DFT results

Compound	Space group	Functional	Formation energy [eV per atom]	measured
cubic Li1 Pd1	Fd-3m, no. 227	r²SCAN	-0.30	-
orthorhombic As1 I1 Sn1	Pnma, no. 62	rev-vdW-DF2	-0.18	-
BiCdO2I	I4mm	rev-vdW-DF2	-1.06	-
rhombohedral C5 Ca3 Li4 O15	R32, no. 155	r²SCAN	-2.20	-
RbTlI4	I4mm	r²SCAN	-0.84	-
Li2Be(CN2)2	I-42d	HSE06	-0.61	-
orthorhombic Hf1 O2	Pnma, no. 62	r²SCAN	-3.67	Hf1 O2 (phase not stated): formation enthalpy -1120 kJ/mol, or -3.87 eV/atom (298 K)
CaGa2As2	R-3m	r²SCAN	-0.78	-
AgAuO3	Cc	r²SCAN+rVV10	-0.15	-
rhombohedral As6 O24 Sr1 Zr4	R-3, no. 148	r²SCAN	-2.33	-
trigonal B6 Ru3 Tc1	P3m1, no. 156	r²SCAN	-0.38	-
orthorhombic Li1 Si2 Ti2	Immm, no. 71	PBE	-0.54	-